Computed values

crystal & space group & functional & remark & net magnetic moment μ [μB/atom] \\
\hline
Co1 K1 O2 & P4/mmm, No. 123 & r²SCAN+U & the magnetic order is undecided & 0.80 \\
ScCoC2 & Cc & r²SCAN & - & 0.00 \\
Cu3VO5Cl & Cm & r²SCAN & - & 0.03 \\
Tl3TaS4 & P-43m & r²SCAN+rVV10 & - & 0.00 \\